## monoclinic ordered AuAlS$_{0.5}$Te$_{0.5}$Se (space group C2)
vdW-DF-cx results
remark: doubtful: it includes the strain energy of another functional's geometry
energy of formation: -0.4 eV/atom

## tetragonal Nb$_{2}$S (space group P4/nmm), uniaxially strained by +1% along [110]
SCAN+rVV10 results
volume: 17 Å³/atom

## CdIn2GeSb2As2 (space group Fmm2)
SG4 results
energy of formation: 0.0 eV/atom

## cubic Cu$_{3}$Co (space group Pm-3m)
GGA-PBEsol results
density of states within about 0.4 eV of the Fermi level: 1.242 states/eV per atom
spin polarisation near the Fermi level: -69.19 %
highest zone-centre vibration of the computed cell: 280.4 cm⁻¹
largest spin moment on one atom: 1.329 μB

## Sc2In2S (space group R-3m), -1.5% uniaxial strain along [11-20]
optPBE-vdW results
volume: 23 Å³/atom

## Li2MgBr4 (space group Cmmm)
BLYP results
mean electronic relative permittivity: 3.265
long-wavelength refractive index (mean over directions): 1.807

## tetragonal Pt$_{4}$Pd$_{3}$Si (space group I4/mmm)
r²SCAN results
density of states within about 0.2 eV of the Fermi level: 0.961 states/eV per atom

## cubic CaZnAg$_{4}$ (space group F-43m), in the unit cell of CaMgAg$_{4}$
WC results
density of states within about 0.2 eV of the Fermi level: 0.495 states/eV per atom

## tetragonal Y$_{2}$HfP$_{3}$ (space group I4/mmm)
r²SCAN results
density of states within about 0.2 eV of the Fermi level: 0.233 states/eV per atom
Drude plasma energy (mean over directions): 4.528 eV
Drude plasma energy (in the basal plane): 4.523 eV
Drude plasma energy (along c): 4.539 eV
resistivity times mean free path, ρλ (mean over directions): 20.15 10⁻¹⁶ Ω m²
resistivity times mean free path, ρλ (in the basal plane): 19.99 10⁻¹⁶ Ω m²

## tetragonal Hf$_{2}$VIn (space group P4/mmm)
RPA@r²SCAN results
energy of formation: -0.1 eV/atom

## WReS3Te (space group P3m1), +3.38% shear strain between [0001] and [1-100]
HISS results
computed band gap: 0.0 eV

## tetragonal RhPdZnAl (space group P4mm), uniaxial [110] strain of +3%, laterally clamped
r²SCAN results
lowest optical phonon at the zone centre (negative if imaginary): 106.9 cm⁻¹

## hexagonal Sr$_{2}$NiCuAs$_{2}$ (space group P-6m2)
SevenNet-l3i5 (machine-learned potential) results
shear modulus (Hill average): 29.56 GPa
Young's modulus (Hill average): 75.96 GPa
elastic constant C11: 112.4 GPa
elastic constant C12: 45.24 GPa
elastic constant C13: 35.66 GPa
elastic constant C33: 81.30 GPa

## galena (lead sulphide), (111) plane strained biaxially by +2%, remaining dimensions unchanged
GGA-PBEsol results
mean distance to the nearest neighbour: 2.991 Å
shortest distance from S to its first shell of neighbours: 2.991 Å
longest distance from S to its first shell of neighbours: 2.991 Å

## monoclinic Ca$_{2}$AlGaO$_{5}$ (space group Cm)
HSE results
computed band gap: 4.7 eV

## triclinic ZnIn$_{3}$BiTe$_{4}$ (space group P1)
HSE results
computed smallest direct gap: 1.225 eV

## rhombohedral Ca$_{2}$Au$_{3}$Si (space group R-3m)
GGA-PBEsol results
lowest optical phonon at the zone centre (negative if imaginary): 45.86 cm⁻¹
resistivity from phonons at 300 K (in the basal plane): 19.17 μΩ cm
resistivity from phonons at 300 K (along c): 14.03 μΩ cm
electron-phonon coupling constant λ: 0.420
electrons' mean free path at 300 K: 8.388 nm

## orthorhombic Ta$_{2}$Al$_{5}$Co (space group Cmmm)
GGA-PBEsol results
remark: not the ground state
volume: 15 Å³/atom

## Li2InGaTe4 (space group I-4)
optB88-vdW results
remark: doubtful: it includes the strain energy of another functional's geometry
energy of formation: -0.6 eV/atom

## CrB (space group Cmcm)
DFT-LDA results
density of states within about 0.2 eV of the Fermi level: 0.678 states/eV per atom
mean Fermi velocity: 3.368 10⁵ m/s

## CdPSeS2 (space group C2/m)
r²SCAN+D4 results
computed smallest direct gap: 2.525 eV

## orthorhombic YRhZn (space group Cmcm)
PET-OMAD-S (machine-learned potential) results
remark: without LO-TO splitting
top optical phonon: 214 cm-1

## tetragonal MgBeSe$_{2}$ (space group I-42d)
GGA-PBEsol results
hole mass (harmonic mean over directions): 0.471 m_e
shear modulus (Hill average): 26.92 GPa
Young's modulus (Hill average): 70.46 GPa
elastic constant C11: 93.57 GPa
elastic constant C12: 47.98 GPa
elastic constant C13: 50.58 GPa

## monoclinic AcCuF$_{6}$ (space group C2/m)
SCAN+rVV10 results
remark: doubtful
hole mass (harmonic mean over directions): 2.543 m_e